First-principles data

According to PBEsol, As substituting for P in Mo3P (C2) (1 in 8) has a density of states N(E) averaged over approximately EF ± 0.4 eV of 0.696 states/eV per atom. At the PBEsol level, a neutral vacant S site in Ag2HfS6Ti2 (P-31m) (supercell of 33 atoms) shows a density of states N(E) averaged over approximately EF ± 0.4 eV of 0.514 states/eV per atom. According to r2SCAN, BiPd5Zn (P4/mmm) has a density of states N(E) averaged over approximately EF ± 0.4 eV of 0.519 states/eV per atom. At the r2SCAN+SOC level, As3Sb2TeY6 (P-1) shows a density of states N(E) averaged over approximately EF ± 0.4 eV of 0.208 states/eV per atom. According to MS0, Au3In2Sb2 (P-1) has a density of states N(E) averaged over approximately EF ± 0.4 eV of 0.364 states/eV per atom. At the optB88-vdW level, Hf2NbSnS8 (P2/m) shows a density of states N(E) averaged over approximately EF ± 0.4 eV of 0.283 states/eV per atom. At the r2SCAN level, AgCuLaY (P4mm) shows a density of states N(E) averaged over approximately EF ± 0.4 eV of 0.827 states/eV per atom. At the HSE06 level, a neutral interstitial H atom in CGe7Si4 (Cm) (supercell of 36 atoms) shows a density of states N(E) averaged over approximately EF ± 0.4 eV of 0.086 states/eV per atom. At the r2SCAN level, Zn substituting for Ga (4-fold site) in Ga3S4 (I41/amd) (1 in 12) shows a density of states N(E) averaged over approximately EF ± 0.4 eV of 0.219 states/eV per atom. At the r2SCAN level, Ga5N4As (R3m) shows a density of states N(E) averaged over approximately EF ± 0.4 eV of 0.079 states/eV per atom. According to r2SCAN+SOC, a Si substitutional on In in InNZr2 MAX phase (1-in-8 replacement) has a density of states N(E) averaged over approximately EF ± 0.4 eV of 0.384 states/eV per atom. According to r2SCAN+D3(BJ)+SOC, neutral antisite Hf on the Sc sublattice (next to 12 Al and 4 Sc) in Al8HfSc3 (Cm) (supercell of 36 atoms) has a density of states N(E) averaged over approximately EF ± 0.4 eV of 0.416 states/eV per atom. At the HSE06+D3(BJ) level, PdSe6Ta2 (C2/m) shows a density of states N(E) averaged over approximately EF ± 0.4 eV of 0.110 states/eV per atom. At the HSE03 level, Ni substituting for V in AlB2-type VB2 (P6/mmm) (1 in 8) shows a density of states N(E) averaged over approximately EF ± 0.4 eV of 0.297 states/eV per atom. According to r2SCAN+rVV10, Co2FeIn (Immm) has a density of states N(E) averaged over approximately EF ± 0.4 eV of 0.637 states/eV per atom, a spin polarization near the Fermi level of -46.69 % and a maximum spin magnetic moment on a single atom of 3.054 μB. According to LDA, Al8Hf3Sc (P3m1) has a density of states N(E) averaged over approximately EF ± 0.4 eV of 0.426 states/eV per atom. According to r2SCAN, a neutral vacant Ta site (16-fold site) in Ru7Ta6 (R-3m) (supercell of 52 atoms) has a density of states N(E) averaged over approximately EF ± 0.4 eV of 1.059 states/eV per atom. According to LDA, V2Mo2Al3 (R-3m) has a density of states N(E) averaged over approximately EF ± 0.4 eV of 0.643 states/eV per atom. According to r2SCAN+SOC, Sr substituting for Mo (site 1 of 2) in MoN (P63/mmc) (1 in 16) has a density of states N(E) averaged over approximately EF ± 0.4 eV of 0.373 states/eV per atom. At the r2SCAN+SOC level, neutral antisite Al on the Mo sublattice (next to 12 Al) in Al10Cu2Mo3W (Cmmm) (supercell of 32 atoms) shows a density of states N(E) averaged over approximately EF ± 0.4 eV of 0.252 states/eV per atom. At the GAM level, CoNi5 (Cmmm) shows a density of states N(E) averaged over approximately EF ± 0.4 eV of 1.343 states/eV per atom, a spin polarization near the Fermi level of -79.48 % and a maximum spin magnetic moment on a single atom of 1.925 μB. At the HSEsol level, Al substituting for Zn in Ni4Cu3Zn (I4/mmm) (1 in 4) shows a density of states N(E) averaged over approximately EF ± 0.4 eV of 0.324 states/eV per atom. According to N12, NiV (Pmma) has a density of states N(E) averaged over approximately EF ± 0.4 eV of 1.271 states/eV per atom and a maximum spin magnetic moment on a single atom of 0.000 μB. At the HSE06 level, SrAgO2 (P4/mmm) shows a density of states N(E) averaged over approximately EF ± 0.4 eV of 0.129 states/eV per atom, a Hill shear modulus of 50.41 GPa, a Young's modulus (Voigt–Reuss–Hill average) of 129.8 GPa, an isotropic Poisson ratio (VRH) of 0.288, a longitudinal wave velocity of the polycrystalline aggregate of 5.160 km/s and a speed of sound (shear waves, polycrystal) of 2.817 km/s.